Computed values

* the reaction Al(iPr-amd)(CH3)* → Al(CH3)* + iPr-amd* on Co(0001), iPr-amd: N,N'-diisopropylacetamidinate: rev-vdW-DF2 breaking Al-N bond distance at the TS 2.96 angstrom, imaginary frequency of the transition state (magnitude, rigid slab) 42 1/cm, q<sub>Bader</sub>(ads) at the TS 0.50 e, ZPE correction to E<sub>a</sub>,fwd -0.03 eV